- CuAu-ordered In<sub>0.5</sub>Al<sub>0.5</sub>As (P-4m2): r²SCAN+rVV10 (remark: without LO-TO splitting) highest zone-center phonon 354 cm-1
- PbSb<sub>2</sub>Te<sub>4</sub> (R-3m): HSE06 + SOC undoped conductivity over relaxation time (a, 300 K) 0.066 ×10¹⁸ per Ω m s, undoped conductivity over relaxation time (a, 600 K) 0.70 ×10¹⁸ per Ω m s, undoped conductivity over relaxation time (a, 900 K) 2.3 ×10¹⁸ per Ω m s, undoped conductivity over relaxation time (c, 300 K) 0.0071 ×10¹⁸ per Ω m s, undoped conductivity over relaxation time (c, 600 K) 0.090 ×10¹⁸ per Ω m s, undoped conductivity over relaxation time (c, 900 K) 0.44 ×10¹⁸ per Ω m s